We ran hybrid DFT (HSE06) on Li₅CuO₄ in C2/m and found that its calculated energy band gap is 2.75 eV.
We ran PBEsol+DMFT on the (110) surface plane of FeCo₄ in I4/m (film thickness 13.2 Å) and found that its calculated energy band gap is 0.00 eV.
We ran hybrid DFT (HSE06) on Sc₄C₂STe in Amm2 and found that its calculated energy band gap is 0.00 eV.
We ran rVV10 on an isolated sheet of Ag₂MoBr₆ in R-3 (2-layer stack) and found that its calculated energy band gap is 0.00 eV.
When the (010) surface plane of Sc₂HfPd₃Ge₃ in Amm2 (film thickness 11.6 Å) is calculated with rev-vdW-DF2, the calculated energy band gap is 0.00 eV.
We ran DFT (PBEsol) on the (100) surface of Mo5Ag in P2/m (10.7 Å film) and found that its calculated energy band gap is 0.00 eV.
When ZnWN₂ in P6₃/mmc is calculated with hybrid DFT (HSE06), the calculated energy band gap is 0.96 eV.
When Nb2Co3Ag in Ama2 is calculated with vdW-DF-cx, the calculated energy band gap is 0.00 eV.
We ran hybrid DFT (HSE06) on the (101) surface plane of Ta₂VMo₃ in P4/mmm (film thickness 6.0 Å) and found that its calculated energy band gap is 0.00 eV.
When the (110) surface of Ta4Ru3Al in P4/mmm (6.3 Å film) is calculated with hybrid DFT (HSE06), the calculated energy band gap is 0.00 eV.
When the (110) surface of V2CrMn in Fm-3m (4.0 Å film) is calculated with HISS, the calculated energy band gap is 0.00 eV.
We ran DFT (PBEsol) on the (10-10) surface plane of AlTiSiN in P6₃mc (film thickness 9.8 Å) (remark: doubtful: a label or description may not fit the structure that was computed) and found that its calculated energy band gap is 0.00 eV.
When Ca₄Bi₄O₈IBr₂Cl in P1 is calculated with r²SCAN0, the calculated energy band gap is 5.26 eV.
We ran PBEsol+DMFT on Ti₂WCu₄Al in P2₁/m and found that its calculated energy band gap is 0.00 eV.
We ran DFT (r2SCAN) on the (110) surface plane of Ta₂VFe in P4/mmm (film thickness 8.7 Å) and found that its calculated energy band gap is 0.00 eV.
When the (010) surface plane of Sc₂Pt₄AlGe in Amm2 (film thickness 8.8 Å) is calculated with hybrid DFT (HSE06), the calculated energy band gap is 0.00 eV.
When an isolated sheet of GeGaSbSe in P3m1 (layer count 1) is calculated with HSE12, the calculated energy band gap is 1.54 eV.
When Na₆AsPS₈ in Pm is calculated with hybrid DFT (HSE06), the calculated energy band gap is 3.49 eV.
We ran DFT (PBEsol) on the (010) surface plane of AuAsTe in Cm (film thickness 10.0 Å) and found that its calculated energy band gap is 0.00 eV.
We ran HISS on the (100) surface of TiMo in Pmmn (8.9 Å film) and found that its calculated energy band gap is 0.00 eV.
We ran hybrid DFT (HSE06) on a (0001) thin film of vanadium (slab thickness of about 11 Å) and found that its calculated energy band gap is 0.00 eV.
We ran DFT (PBEsol) on ordered AlAs₀.₂₅P₀.₇₅ in Pm-3m and found that its calculated energy band gap is 0.00 eV.
When a (010) thin film of Bi₂InSbTe₆ (ca. 10 Å thick, in the ordered crystal's own setting) is calculated with hybrid DFT (HSE06), the calculated energy band gap is 0.00 eV.
We ran HSEsol+SOC on In₂BiTe in Cmcm and found that its calculated energy band gap is 0.00 eV.